formula & space group & theory & remark & result \\
\hline
2H-AuAlO$_2$ & P6$_3$/mmc, hexagonal & DFT-r2SCAN & - & gap slope with pressure 8.4 meV/GPa; calculated gap slope with log volume -1.60 eV; calculated least direct gap slope with log volume 3.31 eV; hydrostatic bulk modulus 191 GPa \\
VSiO(PO4)2 & P4/ncc & r2SCAN+U & - & gap slope with pressure -52.8 meV/GPa; calculated gap slope with log volume 1.83 eV; calculated least direct gap slope with log volume 1.89 eV; log moment slope with log volume 0.09; hydrostatic bulk modulus 34.7 GPa \\
Ba12Cl5F19 & P-62m & DFT-r2SCAN & - & gap slope with pressure -1.6 meV/GPa; calculated gap slope with log volume 0.09 eV; calculated least direct gap slope with log volume 0.09 eV; hydrostatic bulk modulus 55.6 GPa \\
AgInZrS4 & Imma & DFT-r2SCAN & - & gap slope with pressure -17.2 meV/GPa; calculated gap slope with log volume 1.23 eV; calculated least direct gap slope with log volume 1.23 eV; hydrostatic bulk modulus 71.8 GPa \\
monoclinic C$_{16}$H$_{17}$NO & P2$_1$, monoclinic & r2SCAN+rVV10 & - & gap slope with pressure -80.1 meV/GPa; calculated gap slope with log volume 1.03 eV; calculated least direct gap slope with log volume 1.32 eV; hydrostatic bulk modulus 12.9 GPa \\
monoclinic NH$_4$Ga(NH$_3$)F$_4$ & C2/m, monoclinic & r2SCAN+rVV10 & - & gap slope with pressure 45.1 meV/GPa; calculated gap slope with log volume -1.36 eV; calculated least direct gap slope with log volume -1.74 eV; hydrostatic bulk modulus 30.3 GPa \\
tetragonal rubidium strontium niobium oxide RbSr$_2$Nb$_3$O$_{10}$ & P4/mmm, tetragonal & DFT-r2SCAN & - & gap slope with pressure -1.7 meV/GPa; calculated gap slope with log volume 0.15 eV; hydrostatic bulk modulus 91.9 GPa \\
Bi3FeO7 & P21 & r2SCAN+U & - & gap slope with pressure -20.6 meV/GPa; calculated gap slope with log volume 2.09 eV; calculated least direct gap slope with log volume 2.09 eV; log moment slope with log volume 0.06; hydrostatic bulk modulus 101 GPa \\
hexagonal BaZrGe$_3$O$_9$ & P$\bar{6}$c2, hexagonal & DFT-r2SCAN & - & gap slope with pressure 43.5 meV/GPa; calculated gap slope with log volume -4.15 eV; calculated least direct gap slope with log volume -4.05 eV; hydrostatic bulk modulus 95.4 GPa \\
triclinic Gd$_2$Cu(SO$_4$)$_2$(TeO$_3$)$_2$ & P$\bar{1}$, triclinic & DFT-r2SCAN & - & gap slope with pressure 35.6 meV/GPa; calculated gap slope with log volume -1.95 eV; calculated least direct gap slope with log volume -2.02 eV; log moment slope with log volume 0.00; hydrostatic bulk modulus 54.9 GPa \\
monoclinic C$_{14}$H$_{14}$CoN$_8$O$_2$ & P2$_1$/c, monoclinic & r2SCAN+rVV10 & - & gap slope with pressure -50.2 meV/GPa; calculated gap slope with log volume 0.72 eV; calculated least direct gap slope with log volume 0.72 eV; log moment slope with log volume 0.01; hydrostatic bulk modulus 14.3 GPa \\
orthorhombic SrAlO(BO$_3$) & Pccn, orthorhombic & DFT-r2SCAN & - & gap slope with pressure 59.9 meV/GPa; calculated gap slope with log volume -4.24 eV; calculated least direct gap slope with log volume -4.33 eV; hydrostatic bulk modulus 70.8 GPa \\
rhombohedral Pr$_4$Si$_3$S$_{12}$ & R3c, rhombohedral & DFT-r2SCAN & 4f levels left out & gap slope with pressure 2.3 meV/GPa; calculated gap slope with log volume -0.13 eV; calculated least direct gap slope with log volume -0.13 eV; hydrostatic bulk modulus 58.6 GPa \\
C20H12CuN2O4 & C2/c & r2SCAN+rVV10 & - & gap slope with pressure -48.2 meV/GPa; calculated gap slope with log volume 0.97 eV; hydrostatic bulk modulus 20.1 GPa \\
monoclinic Se$_2$S & C2, monoclinic & r2SCAN+rVV10 & - & gap slope with pressure -188 meV/GPa; calculated gap slope with log volume 2.52 eV; calculated least direct gap slope with log volume 3.21 eV; hydrostatic bulk modulus 13.4 GPa \\
tetragonal gallium chromium tungsten oxide GaCrWO$_6$ & P4$_2$nm, tetragonal & r2SCAN+U & - & gap slope with pressure -6.3 meV/GPa; calculated gap slope with log volume 1.43 eV; calculated least direct gap slope with log volume 1.43 eV; log moment slope with log volume 0.21; hydrostatic bulk modulus 229 GPa \\